{"formula": "SrInN", "sg": "P4/nmm", "case": "(100) slab, 7.7 Å film", "xc": "r2SCAN+D3(BJ)-ATM", "calculated band gap Eg [eV]": 0.00}
{"formula": "Co2Ni3", "sg": "I4/mmm", "xc": "EAM (force field)", "volume per atom [A^3/atom]": 11.8}
{"formula": "MgIn2P2", "sg": "P63/mmc", "case": "(10-10) slab, 13.6 Å film", "xc": "r²SCAN", "DOS within ~0.2 eV of EF [states/eV per atom]": 0.422}
{"formula": "RuCoNi2Al4", "sg": "P4/mmm", "case": "In substituting for Ru, 1 in 4", "xc": "PBEsol", "lattice constant a [angstrom]": 5.846, "unit-cell parameter c [angstrom]": 2.884, "avg. dopant–NN distance (14 neighbors) [angstrom]": 2.773, "change in average atomic volume [%]": 2.552}
{"formula": "CdZn2S2Te", "sg": "P3m1", "case": "(11-20) slab, 10.2 Å film", "xc": "HISS", "calculated smallest valence-to-conduction band gap at the same k-point [eV]": 2.548}
{"formula": "LiRuBi2O6", "sg": "P21/c", "case": "neutral missing O atom (4-fold site), 40-atom cell", "xc": "MGGAC", "remark": "not the ground state", "cell spin magnetic moment [μB]": 10, "largest local spin magnetic moment μ_spin [μB]": 1.962}
{"formula": "WMo6", "sg": "I4/mmm", "xc": "HSE06", "calculated band gap Eg [eV]": 0.00}
{"formula": "FeCr2Se4", "sg": "C2/m", "case": "(010) slab, 3.6 Å film", "xc": "r²SCAN", "DOS within ~0.2 eV of EF [states/eV per atom]": 0.333, "spin polarisation in the vicinity of the Fermi level [%]": 78.39, "largest local spin magnetic moment μ_spin [μB]": 3.369}